Calculated properties

* silicon dangling bond back-bonded to three carbon atoms near the interface of Al2O3 with the (0001) face of 4H-SiC, 0.8 Å into the 4H-SiC from interface 1, the Si face, (0001), of 4H-SiC against Al2O3, total charge 0, reaction: Si• + NH3 → Si-NH2 + H: hybrid DFT (HSE06) (remark: one path at one site in one model; an end point may not be fully relaxed; more than one step, with one saddle converged; not checked against measurements) transition-state energy relative to the isolated neutral dangling bond and gas-phase NH3 1.12 eV
* SiO2 on Si0.75Ge0.25(110) strained to Si, Si dangling bond (backed by three Si, a centre of the Pb family) near the interface, 0.9 Å into the Si0.75Ge0.25 from interface 1, total charge 0, reaction: Si• + NH3 → Si-NH2 + H: RPBE (remark: one path at one site in one model; the bonds that change differ from those named; the released atom ends up bonded, not free; not checked against measurements) transition-state energy relative to the isolated neutral dangling bond and gas-phase NH3 1.32 eV